Calculated properties

According to v2-sregTM, SnSeTe (P-3m1) has a density of states within about 0.2 eV of the Fermi energy of 0.563 states/eV per atom.
According to OFR2, TaCrC (P3m1) (-0.75% biaxial strain in the (11-20) plane) has a density of states within about 0.2 eV of the Fermi energy of 0.440 states/eV per atom and a mean magnitude of the group velocity on the Fermi surface of 3.839 10⁵ m/s.
According to hybrid DFT (HSE06), MgYSc2O (P4/mmm) has a density of states within about 0.2 eV of the Fermi energy of 0.468 states/eV per atom.
According to r²SCAN-L, ordered HfSe1.5Te0.5 (Cm) (at 8 GPa) has a density of states within about 0.2 eV of the Fermi energy of 0.111 states/eV per atom.
At the DFT (r2SCAN) level, ZrV2S5Se (Cm) shows a density of states within about 0.2 eV of the Fermi energy of 0.364 states/eV per atom, a spin polarization near EF of 80.48 % and a max. atomic spin moment ms of 1.166 μB.
According to hybrid DFT (HSE06), ScPdCuGe2 (I-4m2) has a density of states within about 0.2 eV of the Fermi energy of 0.277 states/eV per atom.
At the r²SCAN+SOC level, NbNi3 (Pm-3m) shows a density of states within about 0.2 eV of the Fermi energy of 1.474 states/eV per atom, a max. atomic spin moment ms of 0.318 μB and a maximum absolute local orbital moment of 0.025 μB.
According to vdW-DF-C09, Rh4CuAl5 (P-6m2) has a density of states within about 0.2 eV of the Fermi energy of 0.595 states/eV per atom.
At the vdW-DF3-opt2 level, PdCd2 (P-3m1) shows a density of states within about 0.2 eV of the Fermi energy of 0.363 states/eV per atom and a mean magnitude of the group velocity on the Fermi surface of 8.542 10⁵ m/s.
According to hybrid DFT (HSE06), RhPt5 (Cmmm) (-1.5% biaxial strain in the (010) plane) has a density of states within about 0.2 eV of the Fermi energy of 1.246 states/eV per atom, a strain energy Es of 6.880 meV atom⁻¹ and a mean biaxial stress (tension positive) of -5.145 GPa.
According to DFT (LDA), CaGe2Si2 (P6_3/mmc) (remark: doubtful) has a density of states within about 0.2 eV of the Fermi energy of 0.290 states/eV per atom.
At the DFT (PBEsol) level, Ta2W3C5 (Amm2) shows a density of states within about 0.2 eV of the Fermi energy of 0.517 states/eV per atom, a Voigt–Reuss–Hill shear modulus of 224.9 GPa, a modulus of elasticity (Hill average) of 559.9 GPa, a VRH Poisson's ratio of 0.244, a longitudinal acoustic velocity (polycrystalline average) of 6.626 km/s and an isotropic aggregate VS of 3.853 km/s.
According to r²SCAN+SOC, LuScZnIn (I4/mmm) (+3% biaxial strain in the (110) plane, other dimensions held) has a density of states within about 0.2 eV of the Fermi energy of 0.659 states/eV per atom, a strain energy Es of 17.90 meV atom⁻¹ and a mean biaxial stress (tension positive) of 4.183 GPa.
At the HISS+SOC level, Ti2Cu2Si2AsP (P4mm) shows a density of states within about 0.2 eV of the Fermi energy of 0.204 states/eV per atom.
According to DFT (LDA), Ag2La3In (P4/mmm) (on the lattice of Mg2La3In) (remark: doubtful: the average over energy may be far from the value at the Fermi level itself, and can even change the other way) has a density of states within about 0.2 eV of the Fermi energy of 1.146 states/eV per atom.
According to DFT (PBEsol), AuInSb (P3m1) has a density of states within about 0.2 eV of the Fermi energy of 0.474 states/eV per atom, a mean magnitude of the group velocity on the Fermi surface of 10.64 10⁵ m/s, an unscreened plasma energy averaged over polarisation directions of 8.145 eV, an intraband plasma frequency ωp (E ∥ ab) of 8.131 eV, a c-axis Drude plasma frequency of 8.172 eV and a ρ × λ (directional average) of 8.639 10⁻¹⁶ Ω m².
According to DFT (PBEsol), Ge9C (R3m) (+1.6% uniaxial strain along [0001]) has a density of states within about 0.2 eV of the Fermi energy of 0.089 states/eV per atom, a strain energy Es of 2.617 meV atom⁻¹ and a uniaxial stress (tension positive) of 2.484 GPa.
According to vdW-DF-cx, Ta3NbW2Ag2 (Pmm2) has a density of states within about 0.2 eV of the Fermi energy of 0.876 states/eV per atom.
According to rMS-RPBEl, TaW3 (P2/m) has a density of states within about 0.2 eV of the Fermi energy of 0.335 states/eV per atom and a mean magnitude of the group velocity on the Fermi surface of 7.899 10⁵ m/s.
At the DFT (LDA) level, Ga2Se2Te (R-3m) shows a density of states within about 0.2 eV of the Fermi energy of 0.296 states/eV per atom, a Voigt–Reuss–Hill shear modulus of 18.76 GPa, a modulus of elasticity (Hill average) of 49.13 GPa, an elastic constant C11 of 114.8 GPa, an elastic constant C12 of 46.32 GPa and an elastic constant C13 of 26.35 GPa.
At the optB88-vdW level, Fr2ZnF5 (P4/mmm) (+1% uniaxial strain along [110]) (remark: doubtful: the average over energy may be far from the value at the Fermi level itself, and can even change the other way) shows a density of states within about 0.2 eV of the Fermi energy of 0.896 states/eV per atom.
At the DFT (PBEsol) level, Sc2NiSb (Amm2) shows a density of states within about 0.2 eV of the Fermi energy of 0.645 states/eV per atom and a mean magnitude of the group velocity on the Fermi surface of 2.794 10⁵ m/s.
According to r²SCAN+rVV10, SrMg2Ag4 (I4/mmm) (remark: doubtful) has a density of states within about 0.2 eV of the Fermi energy of 0.325 states/eV per atom.
At the hybrid DFT (HSE06) level, ZrV2Mo3 (Cmmm) shows a density of states within about 0.2 eV of the Fermi energy of 0.804 states/eV per atom.